DFT results

Calculations on Ca3PbTi4O12 (Pm) with HSE06 yield a HSE06 maximum zone-center phonon frequency without the non-analytical term correction of 837 cm-1, a band strength A of the most intense infrared absorption with the HSE06 hybrid functional of 4852 km/mol per formula unit, a total IR intensity per unit volume (HSE06) of 153.55 km/mol per Å³ and a HSE06 IR intensity ratio I_max/ΣI of 14 %.

With HSE06, we obtain for FeTi2O5 (Cmcm, no. 63) a HSE06 maximum zone-center phonon frequency without the non-analytical term correction of 778 cm-1, a band strength A of the most intense infrared absorption with the HSE06 hybrid functional of 2774 km/mol per formula unit, a total IR intensity per unit volume (HSE06) of 126.36 km/mol per Å³, a HSE06 IR intensity ratio I_max/ΣI of 24 % and a wavenumber of the most intense infrared band calculated with HSE06 of 380 cm-1.

With HSE06, we obtain for CuTi2O2(PO4)2 (P21/c, no. 14) a HSE06 maximum zone-center phonon frequency without the non-analytical term correction of 1180 cm-1, a Raman scattering efficiency of the strongest peak above 50 cm⁻¹ (HSE06) of 499.4 10⁻⁹ per cm and steradian, a total Raman dS/dΩ (HSE06, non-LO modes with ω > 50 cm⁻¹) of 1275.1 10⁻⁹ per cm and steradian, a HSE06 area fraction of the strongest peak in the Raman spectrum of 39 % and a frequency of the highest-intensity Raman-active mode at the HSE06 level of 723 cm-1.

With HSE06, we obtain for Cs2InAlF6 (Fm-3m) a HSE06 maximum zone-center phonon frequency without the non-analytical term correction of 520 cm-1, a Raman scattering efficiency of the strongest peak above 50 cm⁻¹ (HSE06) of 30.8 10⁻⁹ per cm and steradian, a total Raman dS/dΩ (HSE06, non-LO modes with ω > 50 cm⁻¹) of 52.9 10⁻⁹ per cm and steradian, a HSE06 area fraction of the strongest peak in the Raman spectrum of 58 % and a frequency of the highest-intensity Raman-active mode at the HSE06 level of 62 cm-1.

With HSE06, we obtain for Hg3V2O8 (Cmce) a HSE06 maximum zone-center phonon frequency without the non-analytical term correction of 936 cm-1, a Raman scattering efficiency of the strongest peak above 50 cm⁻¹ (HSE06) of 199.9 10⁻⁹ per cm and steradian, a total Raman dS/dΩ (HSE06, non-LO modes with ω > 50 cm⁻¹) of 928.2 10⁻⁹ per cm and steradian and a HSE06 area fraction of the strongest peak in the Raman spectrum of 22 %.

Calculations on Gd2ZrO5 (Cmcm, no. 63) with HSE06 yield a HSE06 maximum zone-center phonon frequency without the non-analytical term correction of 697 cm-1, a band strength A of the most intense infrared absorption with the HSE06 hybrid functional of 2122 km/mol per formula unit, a total IR intensity per unit volume (HSE06) of 60.87 km/mol per Å³, a HSE06 IR intensity ratio I_max/ΣI of 27 % and a wavenumber of the most intense infrared band calculated with HSE06 of 362 cm-1.

Calculations on Ga4GeS4 (Pa-3, no. 205) with HSE06 yield a HSE06 maximum zone-center phonon frequency without the non-analytical term correction of 375 cm-1, an absolute Raman efficiency of the dominant line in the 150 to 450 cm⁻¹ window at the HSE06 level of 1012.4 10⁻⁹ per cm and steradian, a total Raman scattering efficiency in the 150–450 cm⁻¹ range (HSE06, LO modes excluded) of 2845.4 10⁻⁹ per cm and steradian, a fraction of the full spectrum's integrated Raman intensity due to the strongest line from 150 to 450 cm⁻¹, calculated with HSE06 of 18 % and a Raman shift of the strongest line from 150 to 450 cm⁻¹ calculated with HSE06 of 184 cm-1.

Calculations on KCoO2 (P63/mmc, no. 194) with HSE06 yield a HSE06 maximum zone-center phonon frequency without the non-analytical term correction of 657 cm-1, a Raman scattering efficiency of the strongest peak above 50 cm⁻¹ (HSE06) of 97.3 10⁻⁹ per cm and steradian, a total Raman dS/dΩ (HSE06, non-LO modes with ω > 50 cm⁻¹) of 189.4 10⁻⁹ per cm and steradian and a HSE06 area fraction of the strongest peak in the Raman spectrum of 51 %.